Formula  Functional  Remark  Result
bond scission in adsorbed NHNH to give 2 NH* on Ir(111)  rev-vdW-DF2  this method missed its lab check  ETS − EIS, with the adsorbed reactant as initial state 1.05 eV; ETS − E(gas-phase reactant) -1.10 eV
SiF2(ads) → SiF(ads) + F(ads) on NiSi(010) (Ni/Si termination, b < a < c)  optB88-vdW//rev-vdW-DF2  the same calculation in rev-vdW-DF2 missed its lab check  ETS − EIS, with the adsorbed reactant as initial state 0.24 eV; ETS − E(gas-phase reactant) -1.91 eV
the reaction SiH3OCH(CH3)2* → CH3CH(CH3)O* + SiH3* on Si-terminated C49-TiSi2(021) (axes a < c < b)  RPBE//rev-vdW-DF2  DFT didn't follow the whole path; the reactant is unbound in this method, so this means little  ETS − EIS, with the adsorbed reactant as initial state 1.01 eV
decomposition of surface-bound ZnCl2 to surface-bound ZnCl and chlorine adatom on Cu(111)  rev-vdW-DF2  this method missed its lab check; the saddle is mainly another motion than the bond's breaking  ETS − EIS, with the adsorbed reactant as initial state 0.04 eV; ETS − E(gas-phase reactant) -1.23 eV
decomposition of surface-bound BHF2 to surface-bound BHF and fluorine adatom on Ru(0001)  RPBE//rev-vdW-DF2  a reactant or product has no intact minimum  ETS − EIS, with the adsorbed reactant as initial state 0.72 eV; ETS − E(gas-phase reactant) 0.34 eV
dissociation of adsorbed Ta(HBr)NBr to adsorbed TaNBr and HBr on N-terminated ε-TaN(10-11)  r2SCAN+rVV10//rev-vdW-DF2  the same calculation in rev-vdW-DF2 missed its lab check  ETS − EIS, with the adsorbed reactant as initial state 0.27 eV
decomposition of surface-bound SiHF3 to surface-bound SiHF2 and fluorine adatom on Mo(111)  rev-vdW-DF2  this method missed its lab check; it probably has a faster way to split; the saddle is mainly another motion than the bond's breaking  ETS − EIS, with the adsorbed reactant as initial state 0.17 eV; ETS − E(gas-phase reactant) -0.15 eV
reaction RhCp(CO)2* → Rh(cyclo[CCHCHCHCH])(CO)2* + H* on Si-terminated MnP-type RhSi(011) (axes b < a < c)  RPBE//rev-vdW-DF2  -  ETS − EIS, with the adsorbed reactant as initial state 1.50 eV; ETS − E(gas-phase reactant) 1.05 eV
decomposition of chemisorbed or physisorbed CH3C(CH2)NC(CH3)N to surface-bound CH3C(CH)NC(CH3)N and H on Al/Ni-terminated NiAl(110)  r2SCAN+rVV10//rev-vdW-DF2  the same calculation in rev-vdW-DF2 missed its lab check  ETS − EIS, with the adsorbed reactant as initial state 0.53 eV
the reaction SiHF* → SiF* + H* on Si-terminated Mo3Si(110)  optB88-vdW//rev-vdW-DF2  the same calculation in rev-vdW-DF2 missed its lab check; the top lies below the separated reactants or products  ETS − EIS, with the adsorbed reactant as initial state 0.21 eV
the reaction Ni(CH2CHCH2)(CH2CHCH)* → Ni(CH2CHCH2)* + CH2CHCH* on Ni(111)  rev-vdW-DF2  this method missed its lab check; the saddle has no imaginary mode on a rigid slab  ETS − EIS, with the adsorbed reactant as initial state 0.48 eV
elementary step CHCHCH* + * → C2H2* + CH* on tetragonal MoSi2(112) with Si termination  RPBE//rev-vdW-DF2  the surface itself rearranges  ETS − EIS, with the adsorbed reactant as initial state 1.26 eV